According to r²SCAN+rVV10, tris(dimethylamino)(methyl)silane adsorbed on clean (100) surface of TiN (simulation cell cross-section 1.16 nm²) has a shortest adsorbate–surface N–Ti distance (N of the adsorbate, Ti of the surface) of 2.57 Å, an adsorption-induced elongation of the molecule's longest-stretched Si-N bond of 4 % and a net charge of the adsorbed molecule by Bader charge analysis of -0.09 e.